With PBEsol+DMFT, we obtain for tetragonal Ti$_3$VFe$_4$ [No. 123] a largest local d moment surviving at long times in the paramagnet of 0.393 Bohr magnetons, a largest instantaneous d-shell moment m$_{inst}$ of 1.861 Bohr magnetons and a ratio of the quasiparticle effective mass to the band mass of 1.478. Calculations on the tetragonal ScV$_2$Ga$_4$ (101) surface [No. 139] (12.0 Å slab) with HSE06 yield a theoretical energy band gap of 0.00 eV.